First-principles data

At the r2SCAN meta-GGA level, LiHCl<sub>2</sub> [Fdd2] shows a ΔE<sub>f</sub> of -1.27 eV atom⁻¹.
According to r2SCAN meta-GGA, wurtzite magnesium selenide [P6<sub>3</sub>mc] has a ΔE<sub>f</sub> of -1.47 eV atom⁻¹. Measurements on MgSe (phase not stated) find a formation enthalpy of -272.9 kJ/mol.